Computed values

Compound	Space group	Theory	Remark	Result
β-RuTa	-	DFT-PBEsol	without LO-TO splitting	ω$_{max}$(Γ) 145 cm⁻¹
magnesium metastannate (MgSnO$_{3}$)	No. 160	rev-vdW-DF2	-	density ρ 4.547 g/cc; mean NN distance 2.032 Å; a-axis lattice constant 3.268 Å; unit cell dimension c 22.63 Å; avg. NN distance at the Sn site (6 neighbors) 2.131 Å